First-principles data

Sr2MgB2S6 (C2/m), N dopant on a S site (NS) (3-fold site), 1/18 substitution by r2SCAN+D3(BJ)-ATM → computed HOMO-LUMO gap 1.133 eV
L12 Pd3Pt by PET-OMAD-S (machine-learned potential) → E_f -0.03 eV/atom
V2STe2 (P-6m2) by PBEsol → magnetization M 0.24 μB per atom
IrPtSi2 (P21/m) by PBEsol → D(E) averaged from about 0.2 eV below to about 0.2 eV above EF 0.136 states/eV per atom
cobalt boride CoB (Pnma), (100)-oriented surface, film 10.3 angstroms in thickness by PBE → workfunction 4.31 eV
B1 ZrN, O dopant on a N site (ON), 1/16 substitution by r2SCAN → ΔE_sub -1.47 eV
VCoAg intermetallic (Imm2), (100)-oriented surface, film 6.0 angstroms in thickness by PBEsol (remark: doubtful) → computed band-gap energy 0.00 eV
CdS (P63/mmc) by PET-OMAD-S+D3(BJ) (machine-learned potential) → E_f -0.60 eV/atom; vs experimental value: CdS (P63mc): formation enthalpy -161.9 kJ/mol (single crystal, 298 K)